DFT results

crystal & space group & case & theory & remark & result \\
\hline
LaPt3 & Pm-3m & - & OFR2 & - & average DOS within approximately ±0.2 eV of the Fermi level 0.579 states/eV per atom; ⟨vF⟩ 4.553 10⁵ m/s \\
Ta2Ag3 & I4/mmm & - & OFR2 & - & average DOS within approximately ±0.2 eV of the Fermi level 0.740 states/eV per atom \\
CrCo2 & Cmcm & +2% biaxial strain in the (001) plane, other dimensions held & hybrid DFT (HSE06) & - & average DOS within approximately ±0.2 eV of the Fermi level 0.627 states/eV per atom; ΔE vs. the undeformed cell 17.55 meV per atom; average in-plane stress (σxx + σyy)/2 (tensile > 0) 13.12 GPa \\
HfPtVS6 & P312 & at the lattice parameters of HfZrVS6 & r2SCAN+D3(BJ) & doubtful & average DOS within approximately ±0.2 eV of the Fermi level 0.286 states/eV per atom \\
Zr3Nb2Pt & Cmmm & - & SG4 & - & average DOS within approximately ±0.2 eV of the Fermi level 1.199 states/eV per atom \\
TaCoPtAl5 & Pmm2 & - & r2SCAN+rVV10 & - & average DOS within approximately ±0.2 eV of the Fermi level 0.384 states/eV per atom \\
Cr2AuN & Pmmn & - & DFT-PBEsol & not the ground state; doubtful & average DOS within approximately ±0.2 eV of the Fermi level 0.833 states/eV per atom \\
ZrFeRhIn & F-43m & - & DFT (LDA) & - & average DOS within approximately ±0.2 eV of the Fermi level 0.264 states/eV per atom; ⟨vF⟩ 2.642 10⁵ m/s \\